First-principles data

We ran HSE06 at r2SCAN's lattice on a pair made of Mg-site B and Mg-site Al in B1 magnesia (charge +2, Cs symmetry) and found that its B–O separation averaged over 3 neighbours of the defect's boron atom (78-site supercell, single-k-point sampling) is 1.401 angstrom and its Al–O separation averaged over 4 neighbours of the defect's aluminum atom (78-site supercell, single-k-point sampling) is 1.946 angstrom.